DFT results

harmonic transition-state theory on optB88-vdW//rev-vdW-DF2 run on surface reaction CCHCO_ads → CHC_ads + CO_ads over Ir(100) (remark: the same calculation in rev-vdW-DF2 missed its lab check on barriers) finished: log10 of the forward rate constant in s⁻¹ (200 °C) = 10.7, log10 of the forward rate constant in s⁻¹ (300 °C) = 11.1, log10 of the forward rate constant in s⁻¹ (400 °C) = 11.4, log10 of the backward rate constant in s⁻¹ (300 °C, per site at unit coverages) = -1.1
harmonic transition-state theory on r2SCAN+rVV10//rev-vdW-DF2 run on reaction Rh(EtCp)(cod)* → Rh(cyclo[C(CHCH3)CHCHCHCH])(cod)* + H* on Rh(111) precovered with 7.6 O per nm², 1.57 nm² cell, cod: 1,5-cyclooctadiene (remark: the same calculation in rev-vdW-DF2 missed its lab check on clean surfaces' barriers; includes a transfer of charge that depends on the cell, and is probably overstated; the layer has a lower arrangement that the search missed; the layer rearranges into a higher form than its reference, and a lower one may exist; the search may have missed a lower arrangement of the layer; the slab's lower magnetic state isn't used; may be too fast, as any rise to the separated fragments isn't counted) finished: log10 of the forward rate constant in s⁻¹ (200 °C) = 9.5, log10 of the forward rate constant in s⁻¹ (300 °C) = 9.9, log10 of the forward rate constant in s⁻¹ (400 °C) = 10.2
harmonic transition-state theory on RPBE//rev-vdW-DF2 run on elementary step (CH3)2NNH2* → CH3N(CH2)NH2* + H* on NH-covered Mo(110) with 10.7 preadsorbed NH per nm², 1.12 nm² cell (remark: may be too fast, as any rise to the separated fragments isn't counted) finished: log10 of the forward rate constant in s⁻¹ (200 °C) = -7.2, log10 of the forward rate constant in s⁻¹ (300 °C) = -4.1, log10 of the forward rate constant in s⁻¹ (400 °C) = -1.9, log10 of the reaction probability per collision from the gas (300 °C, if the layer doesn't block it) = -20.5
harmonic transition-state theory on r2SCAN+rVV10//rev-vdW-DF2 run on Ru(c-C(CHCH3)CHCHCHCHCH)* → Ru* + c-C(CHCH3)CHCHCHCHCH* on Ru(10-11) (remark: the same calculation in rev-vdW-DF2 missed its lab check on barriers; an adsorbate's ring lies on the surface, and has nearly left its metal; close to its periodic image, so may depend on the cell's size) finished: log10 of the forward rate constant in s⁻¹ (200 °C) = -0.1, log10 of the forward rate constant in s⁻¹ (300 °C) = 2.1, log10 of the forward rate constant in s⁻¹ (400 °C) = 3.7